MoIrSi in F-43m | DFT-PBEsol | lowest zone-center optical phonon frequency (negative if imaginary): 247.2 1/cm
trigonal LiAgClBr in P3m1, #156, biaxially strained by +3% in the (10-10) plane | PET-OMAD-S (machine-learned potential) | lowest zone-center optical phonon frequency (negative if imaginary): 39.57 1/cm
zincblende zinc oxide, ε_[111] = +3%, uniaxial | Tersoff (force field) | lowest zone-center optical phonon frequency (negative if imaginary): 641.8 1/cm
tetragonal PtRhTa6 in P4/mmm, #123 | PET-MAD-S 1.6 (machine-learned potential) | lowest zone-center optical phonon frequency (negative if imaginary): 56.52 1/cm
AgAu2Sn in F-43m | RPBE | lowest zone-center optical phonon frequency (negative if imaginary): 80.24 1/cm
trigonal ordered HgSe0.25Te0.75 in P3m1, #156 | DFT-PBEsol | lowest zone-center optical phonon frequency (negative if imaginary): 16.81 1/cm
ordered GaSe0.5S0.5, free-standing 2D crystal, +1% in-plane biaxial strain | DFT-PBEsol | lowest zone-center optical phonon frequency (negative if imaginary): 60.43 1/cm
Zr8O13 in R-3 | MACE-MPA-0 (machine-learned potential) | lowest zone-center optical phonon frequency (negative if imaginary): 76.99 1/cm
tetragonal Al2CoRu in P4/mmm, #123 | SevenNet-0 (machine-learned potential) | lowest zone-center optical phonon frequency (negative if imaginary): 117.0 1/cm
ZrMoN2 in P-3m1 | SevenNet-l3i5 (machine-learned potential) | lowest zone-center optical phonon frequency (negative if imaginary): 83.33 1/cm
hcp Re in P63/mmc, +3% biaxial strain in the (11-20) plane | DFT-r2SCAN | lowest zone-center optical phonon frequency (negative if imaginary): -65.63 1/cm
trigonal ordered Hg0.5Zn0.5S in P3m1, #156 | MACE-MPA-0+D3(BJ) (machine-learned potential) | lowest zone-center optical phonon frequency (negative if imaginary): 44.90 1/cm